Compound  Symmetry  Case  Functional  Result
SrLaTeSe  R3m  neutral Te vacancy, 28-atom cell  r²SCAN  mean outward NN displacement Δr around the defect -0.070 angstrom; largest atomic shift in the host crystal 0.091 angstrom
ordered EuMg0.5Zn0.5Al3  C222  -  HSE06  magnetization M 1.4 Bohr magnetons per atom